Calculated properties

With DFT-r2SCAN, we obtain for Ta5WC6 (space group C2/m) a density of states within about 0.4 eV of the Fermi level of 0.345 states/eV per atom.
With BEEF-vdW, we obtain for the YbRu2Si2(100) surface (space group I4/mmm) (6.2 Å film) (remark: 4f levels left out) a calculated band gap of 0.00 eV.
Calculations on the (001) surface of K2IrBr6 (space group C2/m) (5.9 Å film) with DFT-PBEsol yield a work function of 5.74 eV.
Calculations on a neutral Ca antisite on the Si site in CaCu6Si2 (space group P4/mmm) (36-atom cell) with DFT-PBEsol yield a density of states within about 0.4 eV of the Fermi level of 0.343 states/eV per atom.
With DFT-HSE06, we obtain for ordered In0.5Al0.5Se (space group C2/m) a calculated band gap of 0.00 eV.
With r2SCAN+D3(BJ), we obtain for a neutral Ru vacancy (site 1 of 3) in Ta5NbW3Ru3 (space group Pm) (24-atom cell) (remark: doubtful: the average over energy may be far from the value at the Fermi level itself, and can even change the other way) a density of states within about 0.4 eV of the Fermi level of 0.433 states/eV per atom.
With DFT-HSE06, we obtain for Y substituting for Lu in LiLuNiSn (space group F-43m) (1 in 8) a calculated widest gap near the Fermi level of 0.508 eV and a calculated gap between filled and empty levels of 0.508 eV.
With HSEsol, we obtain for SrNi2ZnF8 (space group Cmmm) a largest spin moment on one atom of 1.800 μB.
With AM05, we obtain for the Co2NiAl4(11-20) surface (space group R3m) (4.1 Å film) a net moment of 0.30 μB per atom.
Calculations on Ta substituting for Ti (next to 6 Al and 8 Ti) in Ti3Al2 (space group R-3m) (1 in 21) with PBEsol+DMFT yield a largest lasting moment of a d shell in the paramagnet of 0.321 μB and a largest instantaneous moment of a d shell of 1.680 μB.
With DFT-r2SCAN, we obtain for a neutral Mg-on-Ni antisite in SrMg11Ni (space group C2/m) (52-atom cell) a mean outward shift of the defect site's first shell of neighbours of 0.155 Å and a largest shift of a host atom of 0.213 Å.
Calculations on the Ca2Ag3In2(100) surface (space group C2/m) (15.3 Å film) with PET-OMAD-S (machine-learned potential) yield a surface energy of 0.64 J/m².
With rVV10, we obtain for Ca2SCl2 (space group R-3m) a calculated band gap of 3.57 eV.
With DFT-r2SCAN, we obtain for W substituting for Sn in L12 Pt3Sn (space group Pm-3m) (1 in 8) (remark: doubtful) a substitution energy of 1.15 eV.
With TM, we obtain for AlB2-type yttrium disilicide a density of states within about 0.4 eV of the Fermi level of 0.526 states/eV per atom.
Calculations on a neutral B vacancy (site 1 of 2) in InB4Sb5 (space group Cm) (30-atom cell, from the pure elements) with DFT (LDA) (remark: doubtful) yield a defect formation energy of -0.61 eV.
With HSEsol, we obtain for Ir3SeSTe4 (space group Cm) a density of states within about 0.4 eV of the Fermi level of 0.147 states/eV per atom.
With WC, we obtain for a (100) slab of lithium monoarsenide (LiAs) (space group P21/c) (10.2 Å film) a calculated smallest direct gap of 0.895 eV.
Calculations on the V11Fe(001) surface (space group Immm) (6.2 Å film) with DFT-r2SCAN yield a density of states within about 0.2 eV of the Fermi level of 1.448 states/eV per atom.
Calculations on N substituting for O (site 2 of 2) in CaSn2O3 (space group Pnma) (8.33% N) with r2SCAN+D3(BJ) yield a lattice constant a of 5.771 Å, a lattice constant b of 13.89 Å, a lattice constant c of 5.411 Å, a mean distance from the doped site to its 4 nearest neighbours of 2.238 Å and a change in volume per atom of 0.619 %.
Calculations on TiPdSi (space group Pnma) with DFT-PBEsol yield an energy of formation of -0.93 eV per atom.
With DFT-HSE06, we obtain for Sc substituting for La in lanthanum(III) tungstate (La2W3O12) (space group C2/c) (1 in 4) a lattice constant a of 7.814 Å, a lattice constant b of 11.92 Å, a lattice constant c of 11.41 Å, a mean distance from the doped site to its 8 nearest neighbours of 2.345 Å and a change in volume per atom of -4.120 %.
Calculations on CaHfV2O8 (space group I-4m2) with DFT-PBEsol yield a mean electron mass of 0.93 electron masses.
With DFT-PBEsol, we obtain for dicobalt nitride (Co2N) (space group Pbcn) a density of states within about 0.4 eV of the Fermi level of 0.992 states/eV per atom.
With DFT-r2SCAN, we obtain for B24C5As (space group Cm) (far pair) a calculated widest gap near the Fermi level of 2.607 eV and a calculated gap between filled and empty levels of 0.000 eV.
With r2SCAN+SOC, we obtain for the hexagonal hafnium diboride(10-11) surface (10.6 Å film) (remark: doubtful: it includes the strain energy of another functional's geometry) a surface energy of 3.07 J/m².
Calculations on a sheet of HfPt2S6 (space group R-3) (1 layer) with r2SCAN+D3(BJ) yield an ionization potential of 6.48 eV.
Calculations on the Co3Ag3Cu(11-20) surface (space group R3m) (6.7 Å film) with DFT (LDA) yield a net moment of 0.73 μB per atom.
With DFT-PBEsol, we obtain for Zr2Ag2In3Sn (space group Fmmm) a bulk modulus of 102 GPa.
Calculations on BaLiCuAs2 (space group P4/nmm) with HSE03 yield a density of states within about 0.4 eV of the Fermi level of 0.326 states/eV per atom.
Calculations on Br substituting for Cl in CdC4N2H4Cl2 (space group C2/m) (1 in 4) with DFT-HSE06 yield a substitution energy of 0.29 eV.
Calculations on a slab cut parallel to the (110) plane of Sr2Au2Bi (about 14 Å thick (on the ordered crystal's own axes)) with HISS yield a density of states within about 0.2 eV of the Fermi level of 0.239 states/eV per atom.